{"compound": "reaction Ru(CH2CHCHCH2)(PhEt)(g) + 14/5 N2H4(g) → Ru(s) + 4/5 PhEt(g) + 28/5 HCN(g) + 34/5 H2(g)", "system": "PhEt: ethylbenzene", "method": "RPBE//rev-vdW-DF2", "remark": "this method missed its lab check, putting depositions too far uphill", "reaction energy (electronic) [eV]": 4.45, "Gibbs free energy change at 200 °C for gaseous reactants and products each at 1 bar [eV]": -3.74, "Gibbs free energy change at 300 °C for gaseous reactants and products each at 1 bar [eV]": -5.07, "Gibbs free energy change at 400 °C for gaseous reactants and products each at 1 bar [eV]": -6.41}